DFT results

A Ga atom (bonded to 4 O at 1.80 to 1.89 Å) (the lower in coupling of 2 such) in amorphous InGaZnO4 generated with a cooling rate of 270 K/ps (defect-free quenched configuration #2) was studied in r2SCAN with semicore states (remark: such values missed their lab check; a learned potential made the glass), where its quadrupole coupling C_Q of ⁷¹Ga equals 17.4 MHz.

Within hybrid DFT (HSE06), a vacancy–Zr defect pair (V(Si)–Zr(Si)) in quartz (SiO2) (P3_221) (charge -1, spin 1/2, about C1 symmetry, nucleus: O with 1 Si at 1.59 Å and 1 Zr at 2.10 Å, part of the defect, 2.66 Å from the atom with the most spin) is found to have an isotropic ¹⁷O hyperfine coupling a of -6.72 MHz, an axial ¹⁷O hyperfine coupling b (A∥ = a + 2b) of -4.53 MHz, a quadrupole coupling eQVzz/h of ¹⁷O of -3.74 MHz, a field-gradient asymmetry η of 0.30, a net spin on the atom (in its Voronoi cell) of 0.024 electrons and a net s spin on the atom (in its PAW sphere) of 0.001 electrons.